Simulation summary

Crystal	Symmetry	Theory	Result
B2 HfCo	-	r2SCAN	density ρ 12.39 g/cm3; formation energy ΔEcp relative to the most competing phases -169 meV per atom; E_coh 5.96 eV atom⁻¹; total DOS at the Fermi energy 0.38 per eV per atom
CaZr₂WO₈	I4̄2m, no. 121	r2SCAN	density ρ 6.14 g/cm3; E_coh 6.90 eV atom⁻¹